Calculated properties

[scalar-relativistic LDA] an isolated pair of neutral Al and Sb atoms, lowest electronic state found, head-on collision, by centre-of-mass energy (remark: not checked against measurements; the basis may hold a barely bound electron too tightly): distance of closest approach at 3000 eV = 0.364 Å
[HSE06 (partly with r²SCAN force constants) + T-matrix and Boltzmann transport] wurtzite GaN (space group P63mc), Sb on Ga's site, charge +2, no free-carrier scattering, 1e20 defects/cm³ (remark: the same calculation in r2SCAN missed its lab check on dopants that give free carriers; the defect's scattering is probably a little low): average phonon-defect scattering rate at 1 THz = 0.033 ns⁻¹, average phonon-defect scattering rate at 1.5 THz = 0.19 ns⁻¹, average phonon-defect scattering rate at 2 THz = 0.69 ns⁻¹, average phonon-defect scattering rate at 3 THz = 5.5 ns⁻¹, average phonon-defect scattering rate at 4 THz = 46 ns⁻¹, average phonon-defect scattering rate at 6 THz = 38 ns⁻¹
[r²SCAN+rVV10] amorphous InGaZnO4 with 6.9 OH/nm², reaction O-TiCl3* + H2O → O-TiCl2(OH)* + HCl (co-reactant's ligand exchange; following O-H* + TiCl4 → O-TiCl3* + HCl; the grafted Ti is bonded to one O and one OH of the surface), 1.16 nm² cell (remark: one patch of a glass that a learned potential made): ZPE contribution to the surface reaction barrier Ea, referenced to the adsorbed reactant = -0.01 eV, ZPE correction to the transition state energy, referenced to the separated reactants = 0.09 eV, change in the pre-reaction adsorption energy on including ZPE = 0.10 eV, ΔZPE of reaction (separated reactants → separated products) = -0.04 eV
[rev-vdW-DF2] one ruthenium atom substituting for silicon in the uppermost plane of the silicon-terminated (112) face of tetragonal WSi2, Ru relaxes off the site: h_Ru above the clean-surface top atomic plane = -0.45 Å, deviation of the ruthenium atom from the regular lattice position = 1.00 Å, shortest Ru–Si distance = 2.27 Å, shortest Ru–W distance = 2.61 Å, Ru Bader charge = -1.03 e, maximum host-atom displacement Δr_max = 0.51 Å
[transition-state theory on r²SCAN+rVV10] clean copper (111) surface, reaction HfCp(NMe2)3 → C11H22HfN3* + H* (by C-H scission; HfCp(NMe2)3 = (cyclopentadienyl)tris(dimethylamido)hafnium) at a full inhibitor layer of butyl(dimethylamino)dimethylsilane (bound by SiMe2(nBu)(NMe2) → SiC8H20N* + ½ H2; 1.3 per nm²), 1.48 nm² cell, gas at 10 Pa (remark: not checked against measurements; with estimated vibrations): Arrhenius activation energy of the reaction from the adsorbed state at 250 °C = 1.09 eV, log10 of the pre-exponential factor for the reaction from the adsorbed state in s⁻¹ at 250 °C = 12.7, log10 of the forward rate constant from the adsorbed state (s⁻¹) at 250 °C = 2.3, log10 of the reactive uptake coefficient at 250 °C = -9.1
[LDA on r²SCAN+rVV10 geometries] Pmn21-HfO2 (polar orthorhombic) as a freestanding (011) slab 5 cation layers thick, indexed on a 3.4 × 5.1 × 3.8 Å cell, with 1 × (F⁻ added on the positive face and O replaced by F on the negative face) per 43 Å² cell (remark: not checked against measurements; includes the effect of the field from its faces' net charge; it may have no barrier to the lower form; rough, as the bare film leaves this phase; only metastable): energy of reaction of HF with the clean slab to give surface charges and H2O, per charge pair (negative if downhill) = -0.855 eV
[r²SCAN] VSi2 (space group P6222), free-standing 0.42 nm thick (0001) film, 2 atomic layers (remark: not checked against measurements; magnetic here, unlike the bulk, perhaps spuriously): energy per atom relative to the bulk crystal at 0 K = 0.748 eV per atom, excess energy normalized by the nominal surface area at 0 K = 2.02 J/m2
[optB88-vdW//rev-vdW-DF2] conversion of the ring species cyclo[C(CH2CH3)(O)CHCHCHCH]* to cyclo[C(CH2CH3)(O)CHCCHCH]* with release of H* onto Rh(211) (remark: not checked against measurements): surface reaction energy ΔE, each adsorbate in its own cell = 0.30 eV
[BEEF-vdW on rescaled rev-vdW-DF2 geometries] TaSi2(10-12) slab with one Ag atom substituted at the Ta site 0.8 Å below its Si-terminated surface (remark: the same calculation in rev-vdW-DF2 missed its lab check on pure metals): substitution energy E_sub (Ag on the Ta site, elemental solid reference states) = 1.90 eV, seg. energy (ref. like site at depth 4.2 Å, negative favors this site) = -2.01 eV
[r²SCAN+rVV10] hydrogenated amorphous silicon-carbon alloy (a-SiC:H) with 42 at.% H (model composition Si40C44H60), reaction Si-Si + H2 → Si-H + H-Si of one molecule with one Si-Si bond, at one 2.49 Å bond picked for a low product, with the attacked Si bonded to 3 C and 1 Si, and the leaving Si to 1 H, 2 C and 1 Si at angles of 96°, 107° and 119° to the bond (remark: the glass is a bond-switching model): ΔE_ZPE (free gas + empty glass → pre-reactive complex) = 0.18 eV, reaction-energy zero-point correction ΔZPE (free gas and pristine glass as reference) = 0.21 eV
[PBEsol on r²SCAN+rVV10 geometries] a free-standing (010) film of 6 cation layers cut from polar orthorhombic (Pca21) ZrO2, polar axis c, with 2 × (O replaced by 2 F) on each face per 27 Å² cell (remark: not checked against measurements; it may have no barrier to the lower form; only metastable): E_surf (mean of both faces, relative to the crystal and free HF and H2O at 0 K) = -0.94 J/m2, energy with respect to the bulk monoclinic (P21/c) phase and isolated HF and H2O molecules at 0 K = -209.8 meV per cation, substitution energy per O replaced with 2 F, relative to the clean slab, with HF as reactant and H2O as by-product (negative if exothermic) = -2.216 eV, absolute difference in E_vac between the top and bottom surfaces = 1.68 eV
[LC-ωPBE-D3(BJ)/SMD//B3LYP-D4] aqueous reaction HF + [SiH(OH)(BH3)(SiH3)]⁻ → [SiF(OH)(BH3)(SiH3)]⁻ + H2, undissociated molecules at 1 mol/L in pure water, no explicit solvent (remark: ωB97M-V favors borates' fluorination far too much, to judge by measurements; the continuum hydrates HF too weakly; continuum solvation is poor at so high a charge): ΔG of reaction (25 °C) = -115.9 kJ/mol